First-principles data

crystal, space group, case, functional, remark, result
C10H8N2, "P2_1/c, no. 14", at 3 GPa, PBEsol+D3(BJ), -, hole conductivity effective mass (directional harmonic mean) 2.760 m₀
AlCu2GaO4, "P-3m1, no. 164", "+1.6% biaxial strain in the (0001) plane, other dimensions held", optB88-vdW, doubtful, hole conductivity effective mass (directional harmonic mean) 4.120 m₀
InO8ScTa2, "P2, no. 3", -, r2SCAN, doubtful, hole conductivity effective mass (directional harmonic mean) 2.707 m₀
α-bismuth oxide, -, -2% uniaxial strain along [100], PBEsol, -, hole conductivity effective mass (directional harmonic mean) 1.276 m₀; energy relative to the unstrained structure 1.357 meV atom⁻¹; uniaxial stress (tension positive) -1.283 GPa
Al6SSe5, "P3m1, no. 156", -1.5% biaxial strain in the (0001) plane, LDA, -, hole conductivity effective mass (directional harmonic mean) 0.616 m₀
AlIn3O12Y4, "P-1, no. 2", -, PBEsol, doubtful, hole conductivity effective mass (directional harmonic mean) 1.537 m₀
Sr10N4SeS3, P1, -3% biaxial strain in the (010) plane, PBEsol, -, hole conductivity effective mass (directional harmonic mean) 1.535 m₀; energy relative to the unstrained structure 15.13 meV atom⁻¹; direction-averaged in-plane stress σip (positive for tension) -3.374 GPa
Ti4Te3SeH4I4, R3m, -, rVV10, -, hole conductivity effective mass (directional harmonic mean) 0.958 m₀
CsKI2O6, Pm, +1.5% biaxial strain in the (001) plane, r2SCAN, -, hole conductivity effective mass (directional harmonic mean) 0.940 m₀; energy relative to the unstrained structure 1.076 meV atom⁻¹; direction-averaged in-plane stress σip (positive for tension) 0.772 GPa
CMgZn, "P-43m, no. 215", -, r2SCAN, -, hole conductivity effective mass (directional harmonic mean) 0.508 m₀; optical transition energy (median) 4.855 eV; total energy with respect to the F-43m-ordered phase 70.95 meV atom⁻¹
O6Sb2Se, "Ccce, no. 68", -, r2SCAN, -, hole conductivity effective mass (directional harmonic mean) 1.335 m₀; optical transition energy (median) 6.215 eV
AlMgScTe4, "I-4, no. 82", -, PBEsol, -, hole conductivity effective mass (directional harmonic mean) 0.990 m₀; Hill shear modulus 9.70 GPa; modulus of elasticity (Hill average) 25.69 GPa; C11 35.46 GPa; C12 23.66 GPa
Ga4Se3Te, "P6_3mc, no. 186", +0.5% uniaxial strain along [1-100], LDA, -, hole conductivity effective mass (directional harmonic mean) 0.111 m₀; energy relative to the unstrained structure 0.166 meV atom⁻¹; uniaxial stress (tension positive) 0.413 GPa
lithium oxide (Li2O), "P4_2/mnm, no. 136", -, WC, -, hole conductivity effective mass (directional harmonic mean) 1.563 m₀
GeSi2O6, C222, +1.6% biaxial strain in the (001) plane, PBEsol, doubtful, hole conductivity effective mass (directional harmonic mean) 2.768 m₀
AlGaIn2O6, "Cm, no. 8", +0.5% biaxial strain in the (010) plane, PBEsol, doubtful, hole conductivity effective mass (directional harmonic mean) 3.470 m₀
Sr3HfTiMnO9, P3m1, -, r2SCAN, doubtful, hole conductivity effective mass (directional harmonic mean) 1.179 m₀
fcc Ar, Fm-3m, at 4.5 GPa, vdW-DF3-opt1, doubtful, hole conductivity effective mass (directional harmonic mean) 1.422 m₀
Cd2GaLiTe4, "I-42m, no. 121", -, PBEsol+D3(BJ), -, hole conductivity effective mass (directional harmonic mean) 0.269 m₀
Cu2SiSe3, Cc, -2.4% biaxial strain in the (010) plane, r2SCAN, -, hole conductivity effective mass (directional harmonic mean) 0.335 m₀; energy relative to the unstrained structure 10.27 meV atom⁻¹; direction-averaged in-plane stress σip (positive for tension) -3.287 GPa
Al4Ga3InN8, "P3m1, no. 156", at 12 GPa, r2SCAN, -, hole conductivity effective mass (directional harmonic mean) 0.847 m₀
C13H10N4S5, "C2, no. 5", -, rVV10, -, hole conductivity effective mass (directional harmonic mean) 3.708 m₀
C10H15N3O8, "P1, no. 1", at 4 GPa, HSE06+D3, doubtful, hole conductivity effective mass (directional harmonic mean) 4.178 m₀
MgTl2HfTe4, P4/nbm, -, TM, doubtful, hole conductivity effective mass (directional harmonic mean) 0.600 m₀
Ag2HfSO6, Fm-3m, -, PBEsol, -, hole conductivity effective mass (directional harmonic mean) 2.839 m₀
Cd2MgTe3, "C2, no. 5", -, optB88-vdW, -, hole conductivity effective mass (directional harmonic mean) 0.386 m₀
2H-barium nickelate, -, "+2% biaxial strain in the (0001) plane, other dimensions held", r2SCAN, doubtful, hole conductivity effective mass (directional harmonic mean) 2.355 m₀
Cl6Li2RbY, "R-3, no. 148", -, r2SCAN, doubtful, hole conductivity effective mass (directional harmonic mean) 1.577 m₀
B3Ca5FO9, "Cm, no. 8", +2.25% shear strain between [100] and [010], vdW-DF, doubtful, hole conductivity effective mass (directional harmonic mean) 3.056 m₀
tetragonal zirconia, -, +0.75% shear strain between [001] and [110], HSE06, doubtful, hole conductivity effective mass (directional harmonic mean) 1.221 m₀
BaCaP2Zn, "Cmc2_1, no. 36", -, PBEsol+D3, -, hole conductivity effective mass (directional harmonic mean) 0.590 m₀
AlBGa3N5, "R3m, no. 160", -, r2SCAN, -, hole conductivity effective mass (directional harmonic mean) 0.581 m₀